Formula & Symmetry & Case & Functional & Remark & ΔH_f [eV atom⁻¹] \\
\hline
Zr2Ta2FeCo & P422 & 2 + 2 superlattice & PBEsol & - & -0.19 \\
magnesium silicon nitride & Cm, #8 & - & RPA@r2SCAN & - & -1.17 \\
NbAlCo4 & F-43m, #216 & 1/1 SL & MS1 & doubtful: it includes the strain energy of another functional's geometry & -0.20 \\
Cr4CoNiB4 & Pmmn, #59 & 2/2 SL & MACE-MPA-0 (machine-learned potential) & - & -0.37 \\